interstitial C at the Σ5 (310)[001] symmetric tilt grain boundary in NiAl with the CsCl structure, Γ = 1/0.78 atoms/nm² / DFT (r2SCAN) (remark: not checked against measurements; the host has moments that may be an artifact) / change in Griffith work of interfacial separation per solute atom (Rice-Wang, negative if embrittling), solute at the energetically preferred site on either fracture surface -0.57 eV / solute-induced change in work of separation, with the solute at its most stable site on either fracture surface -0.12 J/m^2 / surface segregation energy from an interstitial site in bulk NiAl, solute at its most stable site on either fracture surface (negative if bound) -2.57 eV
C segregant at the N-terminated Mo(110)/WC-type TaN(0001) coincidence interface, solute coverage 1 atom per 1.05 nm², 15:14 coincidence cell, 0.4° rotation, TaN strained 1.4% and -0.7% / DFT (PBEsol) (remark: the same calculation in r2SCAN missed its lab check; an idealized interface, with no sites tried inside the TaN; the fracture surfaces are metastable) / solute-induced change in the work of separation per solute atom in the Rice-Wang model, solute on the TaN side after fracture (negative = embrittling) 1.48 eV
Ag-doped Cu Σ5 (210)[001] symmetric tilt grain boundary (fcc), Γ = 1/0.86 atoms/nm² / RPBE (remark: only its sign in r2SCAN was checked against measurements) / change in Griffith work of interfacial separation per solute atom (Rice-Wang, negative if embrittling), solute at the energetically preferred site on either fracture surface -0.26 eV
F in the symmetric tilt Σ3(112)/[1-10] GB of fcc Ir, Γ = 1/0.72 atoms/nm² / DFT (PBEsol) (remark: only its sign in r2SCAN was checked against measurements) / change in Griffith work of interfacial separation per solute atom (Rice-Wang, negative if embrittling), solute at the energetically preferred site on either fracture surface -3.83 eV
H_i at the (211) twin in C11b WSi2, Γ = 1/0.85 atoms/nm² / RPBE (remark: not checked against measurements) / solute-induced change in the work of separation per solute atom in the Rice-Wang model, solute staying where cleavage leaves it (negative = embrittling) -1.06 eV
O interstitial in the (131) twin boundary of TiSi2 with the C54 structure, one impurity atom per 0.73 nm², a being the shortest cell edge and c the longest / DFT (r2SCAN) (remark: not checked against measurements) / change in Griffith work of interfacial separation per solute atom (Rice-Wang, negative if embrittling), solute at the energetically preferred site on either fracture surface -2.18 eV / solute-induced change in work of separation, with the solute at its most stable site on either fracture surface -0.48 J/m^2 / surface segregation energy from an interstitial site in bulk TiSi2, solute at its most stable site on either fracture surface (negative if bound) -3.31 eV
Al at the Ta-terminated Cu(111)/B1-TaN(111) coincidence interface, solute coverage 1 atom per 0.72 nm², 13:9 coincidence cell, 13.9° rotation, TaN strained -2.3% and -2.3% / DFT (PBEsol) (remark: the same calculation in r2SCAN missed its lab check; an idealized interface, with no sites tried inside the TaN; the partner has distorted; the conductor would break within itself first) / solute-induced change in the work of separation per solute atom in the Rice-Wang model, solute on the TaN side after fracture (negative = embrittling) 0.46 eV
interfacial N at coincident Ir(111)/TiN(001), solute coverage 1 atom per 1.02 nm², 16:11 coincidence cell, 4.3° rotation, TiN strained 3.6% and 0.3% / DFT (r2SCAN) (remark: this method missed its lab check; an idealized interface, with no sites tried inside the TiN) / solute-induced change in the work of separation per solute atom in the Rice-Wang model, solute on the TiN side after fracture (negative = embrittling) 0.03 eV / solute effect on work of separation, ΔW_sep per unit area, solute on the TiN cleavage surface 0.00 J/m^2